Calculated properties

Ag2CsF7 (C2/c) / PBEsol, harmonic / PBEsol frequency of the lowest zone-center optical mode (imaginary given as negative): 34 1/cm / highest Γ-point phonon frequency without LO-TO splitting (PBEsol): 586 1/cm / PBEsol frequency of the softest cell-doubling mode (negative values denote imaginary modes): 22 1/cm / PBEsol minimum phonon frequency ω_min (negative if imaginary, otherwise set to 0): 0 1/cm / maximum phonon frequency (PBEsol): 611 1/cm / ⟨ω_ph⟩ from PBEsol: 230 1/cm
tellurium dioxide (P-421m) / r2SCAN+rVV10 / magnetization M: 0.0 Bohr magnetons per atom
vanadyl arsenate (Cc) / r2SCAN+U / D_calc: 3.91 g/cm³ / signed distance to the hull of all other phases (positive above): -24 meV per atom
BiBa4AsO (I4mm) / mBJ / theoretical E_g^dir − E_g (mBJ): 0.00 eV
SnCuPd5Ni5 (P4mm) / a learned potential, on a structure that the potential relaxed and DFT didn't / MLIP-relaxed volume (no DFT relaxation): 13.08 Å³/atom / ΔE_f with both energy and relaxation from an ML potential instead of DFT: -0.166 eV atom⁻¹ / ML-potential decomposition energy (negative if stable, structure relaxed by the potential and not by DFT): 62 meV per atom
sodium tin trichloride (Imm2) / r2SCAN+rVV10 / formation energy: -1.5 eV atom⁻¹
EuMgF4 (Cmcm) / r2SCAN / cell volume per atom: 13 Å³/atom
PtIrSc2 (Fm-3m) / PBE / theoretical band gap: 0.0 eV
Pt2MgTm (Fm-3m) / PBE / D_calc: 13.07 g/cm³ / signed distance to the hull of all other phases (positive above): 31 meV per atom / DOS at the Fermi level: 0.46 per eV per atom
CoLiS2 (I-42d) / r2SCAN / cell volume per atom: 19 Å³/atom
gallium arsenide / r2SCAN / D_calc: 5.28 g/cm³ / signed distance to the hull of all other phases (positive above): -454 meV per atom / cohesive energy E_c: 3.31 eV atom⁻¹ [experiment: density 5.307 g/cm³ (cubic, single crystal), cohesive energy 651 kJ/mol (298 K, from formation enthalpies)]
ordered K0.5Li1.5Te (P4/nmm) / DD-r2SCANH with spin-orbit coupling / theoretical band gap: 3.9 eV
Cs2WCl4F2 (I4/mmm) / r2SCAN+rVV10 / cell volume per atom: 28 Å³/atom
Cr2MnSe4 (C2/m) / r2SCAN+rVV10 / largest atomic magnetic moment: 4.27 μB / saturation magnetisation μ_0M_s: 0.00 T / FM stabilisation energy against the most favourable competing order: -16 meV per magnetic atom
MnCdI4 (C2/m) / r2SCAN+U+rVV10 / D_calc: 5.34 g/cm³ / signed distance to the hull of all other phases (positive above): 3 meV per atom
Sc2Ni2Si (Immm) / r2SCAN / D_calc: 5.12 g/cm³ / signed distance to the hull of all other phases (positive above): 20 meV per atom / cohesive energy E_c: 5.12 eV atom⁻¹ / DOS at the Fermi level: 0.74 per eV per atom